{"compound": "H interstitial at the Ti5Si3(0001)/Si(111) interface", "system": "0.49×10¹⁴ per cm²", "method": "r2SCAN", "remark": "the contact is strongly strained; an idealized interface; this method failed its lab check", "segregation energy (from the interior of Si) [eV]": -1.64, "segregation energy (from the interior of Ti5Si3) [eV]": 0.55}